Calculated properties

Task: estimate the PBE0-D3(BJ)/SMD//B3LYP-D4 result for the splitting of the SiH$_{2}$-Si bond by HF at a (100)-type edge atom of a water-solvated ten-atom silicon cage with dangling bonds saturated by hydrogen (adduct-free direct pathway, 1 M etchant, 3 added explicit waters) (remark: this method missed its lab check; the change with temperature is unreliable).
Answer: log10 of the Eyring rate per bond in s⁻¹ (80 °C, 1 mol/L of etchant) -5.4

Q: What does ωB97M-V/C-PCM//B3LYP-D4 give for the aqueous cleavage of the Si-O bond of Si(CH2Cl)(OH)2-OSiH3 (a cluster model of a low-k film or a silane's monolayer) by water (helped by H3PO4) (microsolvated by 3 extra waters, 1 mol/L etchant, associative route) (remark: this method missed its lab check; the change with temperature is unreliable)?
A: The log10 of the Eyring rate per bond in s⁻¹ (80 °C, 1 mol/L of etchant) is -3.2 and the log10 of the Eyring rate per bond in s⁻¹ (160 °C, 1 mol/L of etchant) is -2.5.

Q: What does DLPNO-CCSD(T)/CBS//B3LYP-D4 plus ωB97M-V/SMD solvation give for the aqueous cleavage of the Si-O bond of Si(OH)2(O⁻)-OSiH3 (a cluster model of SiO2 in an alkali) by acid hydrolysis with H3O⁺ (3 further explicit waters, etchant at 1 mol/L, associative path) (remark: this method missed its lab check; the change with temperature is unreliable)?
A: The log10 of the Eyring rate per bond in s⁻¹ (80 °C, 1 mol/L of etchant) is 0.2 and the log10 of the Eyring rate per bond in s⁻¹ (160 °C, 1 mol/L of etchant) is 2.2.

Task: estimate the r²SCAN-D4/SMD//B3LYP-D4 result for the aqueous-phase H$_{2}$O$_{2}$/HCl oxidation of the Si–Si bond in a SiH(SiH$_{3}$)$_{2}$-SiH$_{3}$ cluster representing silicon (3 additional explicit water molecules, 1 M preassociated etchant, single-step oxidation) (remark: this method missed its lab check; the change with temperature is unreliable).
Answer: log10 of the Eyring rate per bond in s⁻¹ (80 °C, 1 mol/L of preassociated etchant) -2.2

Q: What does PBE0-D3(BJ)/SMD//B3LYP-D4 give for the reaction of H$_{3}$PO$_{4}$ with Ga(OH)$_{2}$(H$_{2}$O)–AsH$_{2}$ (model compound for GaAs) that cleaves the Ga–As linkage in aqueous solution (no further explicit waters, etchant at 1 mol/L, a path on which the metal first binds the new group) (remark: this method missed its lab check; the change with temperature is unreliable; the metal has fewer neighbors than in many solids, so may react far more easily than its film; the metal may hold too few waters; ωB97M-V's barriers on metals are below measured ones)?
A: The log10 of the Eyring rate per bond in s⁻¹ (80 °C, 1 mol/L of etchant) is 3.5 and the log10 of the Eyring rate per bond in s⁻¹ (160 °C, 1 mol/L of etchant) is 5.2.

Q: What does LC-ωPBE-D3(BJ)/SMD//B3LYP-D4 give for Si-O cleavage by aqueous acetic acid in a Si(OH)$_{2}$F-OSiH$_{3}$ cluster representing SiO$_{2}$ (microsolvated by 3 extra waters, 1 mol/L etchant, associative route) (remark: this method missed its lab check; the change with temperature is unreliable)?
A: The log10 of the Eyring rate per bond in s⁻¹ (80 °C, 1 mol/L of etchant) is -1.0.

Task: estimate the r²SCAN-D4/SMD//B3LYP-D4 result for the aqueous cleavage of the Si-O bond of Si(OH)-O at a bridgehead of the cage Si(OSiH2O)3SiH (a cluster model of SiO2) by F⁻ (microsolvated by 3 extra waters, 1 mol/L etchant, associative route) (remark: this method missed its lab check; the change with temperature is unreliable).
Answer: log10 of the Eyring rate per bond in s⁻¹ (80 °C, 1 mol/L of etchant) 4.0

Task: estimate the ωB97M-V/C-PCM//B3LYP-D4 result for the aqueous cleavage of the Si-Cl bond of SiH3-Cl by acid hydrolysis with H3O⁺ (3 further explicit waters, etchant at 1 mol/L, associative path) (remark: this method missed its lab check; the change with temperature is unreliable; probably too high, as the hydronium must stay beside the bond).
Answer: log10 of the Eyring rate per bond in s⁻¹ (80 °C, 1 mol/L of etchant) 0.4 and log10 of the Eyring rate per bond in s⁻¹ (160 °C, 1 mol/L of etchant) 1.1

Q: What does r²SCAN-D4/SMD//B3LYP-D4 give for the reaction of HF with Si(OSiH$_{3}$)F$_{2}$–OSiH$_{3}$ (model compound for SiO$_{2}$) that cleaves the Si–O linkage in aqueous solution (microsolvated by 2 extra waters, 1 mol/L etchant, associative route) (remark: this method missed its lab check; the change with temperature is unreliable; rough, as its top isn't a saddle)?
A: The log10 of the Eyring rate per bond in s⁻¹ (80 °C, 1 mol/L of etchant) is 6.0.

Task: estimate the r²SCAN-D4/SMD//B3LYP-D4 result for the aqueous cleavage of the Ge-Si bond of Ge(OSiH3)(SiH3)2-SiH3 (a cluster model of SiGe under its native oxide) by F⁻ (microsolvated by 3 extra waters, 1 mol/L etchant, associative route) (remark: this method missed its lab check; the change with temperature is unreliable; ωB97M-V's barriers for Ge and SiGe are far above those from measured etch rates).
Answer: log10 of the Eyring rate per bond in s⁻¹ (80 °C, 1 mol/L of etchant) -10.1

Task: estimate the DLPNO-CCSD(T)/CBS//B3LYP-D4 plus ωB97M-V/SMD solvation result for aqueous H$_{2}$O$_{2}$ oxidation of the Si–H bond in the SiGe model cluster SiH$_{2}$(GeH$_{3}$)–H (microsolvated by 3 additional H2O, c(etchant) = 1 mol/L, oxidation in multiple steps) (remark: this method missed its lab check; the change with temperature is unreliable).
Answer: log10 of the Eyring rate per bond in s⁻¹ (80 °C, 1 mol/L of etchant) -9.2

Task: estimate the PBE0-D3(BJ)/SMD//B3LYP-D4 result for Si-O bond breaking by the HF/H$_{3}$O⁺ pair in the water-solvated Si(CH$_{3}$)$_{2}$F-OSiH$_{3}$ cluster model of a low-dielectric-constant organosilicate (direct mechanism with no adduct intermediate, 3 additional explicit waters, preformed etchant complex at 1 mol/L) (remark: this method missed its lab check; the change with temperature is unreliable; a lower path may exist).
Answer: log10 of the Eyring rate per bond in s⁻¹ (80 °C, 1 mol/L of preassociated etchant) -2.4